Within r2SCAN+D3(BJ), the point defect O_i^{0} in monoclinic AlGa3O6 (Cm) (relative to the pure elements, supercell of 30 atoms) (remark: doubtful: it includes the strain energy of another functional's geometry) is found to have a defect formation energy of 2.1 eV.

Within PBE0@PBE, the (001) surface of HfO2 (Pbca) (5.1 Å film) is found to have an electron affinity of 3.2 eV. Experiment gives HfO2 (phase not stated) an electron affinity of 2.5 eV.